formula & space group & method & result \\
\hline
LaSbO$_{2}$Se & #63 & r²SCAN & La 5d orbital occupancy per atom 1.5; lanthanum 5d band centre (filled states only, valence band top at zero) -3.05 eV; La 4f orbital occupancy per atom 0.2; lanthanum 4f band centre (filled states only, valence band top at zero) -1.77 eV; Sb 5s orbital occupancy per atom 1.5; antimony 5s band centre (filled states only, valence band top at zero) -6.88 eV \\
TiTaRh & C2/m & r²SCAN & Ti 3d orbital occupancy per atom 2.8; centre of gravity of the occupied Ti 3d states with respect to the Fermi energy -2.11 eV; Ta 5d orbital occupancy per atom 4.0; centre of gravity of the occupied Ta 5d states with respect to the Fermi energy -2.78 eV; Rh 4d orbital occupancy per atom 8.3; centre of gravity of the occupied Rh 4d states with respect to the Fermi energy -3.64 eV \\
CrB-type PtNd & - & r²SCAN & Nd 5d orbital occupancy per atom 2.1; centre of gravity of the occupied Nd 5d states with respect to the Fermi energy -2.69 eV; Pt 5d orbital occupancy per atom 9.0; centre of gravity of the occupied Pt 5d states with respect to the Fermi energy -3.31 eV \\
BiFeO3 & P4mm & r²SCAN+U & O 2p orbital occupancy per atom 5.1; oxygen 2p band centre (filled states only, valence band top at zero) -2.74 eV \\
Fe2ICl6 & C2/c & r²SCAN+U+rVV10 & Fe 3d orbital occupancy per atom 5.9; centre of gravity of the occupied Fe 3d states with respect to the Fermi energy -7.03 eV; I 5p orbital occupancy per atom 5.0; centre of gravity of the occupied I 5p states with respect to the Fermi energy -1.67 eV; Cl 3p orbital occupancy per atom 5.5; centre of gravity of the occupied Cl 3p states with respect to the Fermi energy -3.35 eV \\
AuSnTe & Pca21 & r²SCAN+rVV10 & Au 5d orbital occupancy per atom 9.5; centre of gravity of the occupied Au 5d states with respect to the Fermi energy -5.23 eV; Sn 5s orbital occupancy per atom 1.7; centre of gravity of the occupied Sn 5s states with respect to the Fermi energy -7.11 eV; Sn 5p orbital occupancy per atom 2.4; centre of gravity of the occupied Sn 5p states with respect to the Fermi energy -3.59 eV \\
AuLaBa$_{2}$O$_{6}$ & #225 & r²SCAN & Ba 5p orbital occupancy per atom 5.9; barium 5p band centre (filled states only, valence band top at zero) -10.92 eV; La 5d orbital occupancy per atom 1.4; lanthanum 5d band centre (filled states only, valence band top at zero) -2.38 eV; La 4f orbital occupancy per atom 0.3; lanthanum 4f band centre (filled states only, valence band top at zero) -1.25 eV \\
La2MgTiO6 & C2/m & r²SCAN & O 2p orbital occupancy per atom 4.9; oxygen 2p band centre (filled states only, valence band top at zero) -1.85 eV \\
PtRu$_{2}$La$_{5}$ & #140 & r²SCAN & La 5d orbital occupancy per atom 2.1; centre of gravity of the occupied La 5d states with respect to the Fermi energy -1.96 eV; La 4f orbital occupancy per atom 0.2; centre of gravity of the occupied La 4f states with respect to the Fermi energy -1.63 eV; Ru 4d orbital occupancy per atom 7.4; centre of gravity of the occupied Ru 4d states with respect to the Fermi energy -1.95 eV \\
Zn$_{2}$TiSc & #123 & r²SCAN & Sc 3d orbital occupancy per atom 2.2; centre of gravity of the occupied Sc 3d states with respect to the Fermi energy -1.63 eV; Ti 3d orbital occupancy per atom 3.1; centre of gravity of the occupied Ti 3d states with respect to the Fermi energy -1.27 eV; Zn 3d orbital occupancy per atom 9.9; centre of gravity of the occupied Zn 3d states with respect to the Fermi energy -7.23 eV \\
LaPd5Ga7 & Imm2 & r²SCAN & La 5d orbital occupancy per atom 2.2; centre of gravity of the occupied La 5d states with respect to the Fermi energy -2.80 eV; La 4f orbital occupancy per atom 0.2; centre of gravity of the occupied La 4f states with respect to the Fermi energy -2.19 eV; Pd 4d orbital occupancy per atom 9.2; centre of gravity of the occupied Pd 4d states with respect to the Fermi energy -3.52 eV \\
ScAc$_{2}$Rb$_{3}$S$_{6}$ & #12 & r²SCAN+rVV10 & S 3p orbital occupancy per atom 4.9; sulfur 3p band centre (filled states only, valence band top at zero) -1.06 eV \\
C$_{3}$H$_{9}$IN$_{6}$O & #2 & r²SCAN+rVV10 & N 2p orbital occupancy per atom 3.7; nitrogen 2p band centre (filled states only, valence band top at zero) -5.02 eV; I 5p orbital occupancy per atom 5.7; iodine 5p band centre (filled states only, valence band top at zero) -0.34 eV \\
PtRhSr$_{6}$Ba$_{2}$ & #225 & r²SCAN & Ba 5p orbital occupancy per atom 6.0; centre of gravity of the occupied Ba 5p states with respect to the Fermi energy -14.98 eV; Rh 4d orbital occupancy per atom 9.1; centre of gravity of the occupied Rh 4d states with respect to the Fermi energy -1.55 eV; Pt 5d orbital occupancy per atom 9.6; centre of gravity of the occupied Pt 5d states with respect to the Fermi energy -2.75 eV \\
SnY$_{6}$Se$_{4}$ & #63 & r²SCAN+rVV10 & Se 4p orbital occupancy per atom 4.6; centre of gravity of the occupied Se 4p states with respect to the Fermi energy -5.04 eV \\
BaTeO3 & Pnma & r²SCAN & O 2p orbital occupancy per atom 5.1; oxygen 2p band centre (filled states only, valence band top at zero) -2.10 eV \\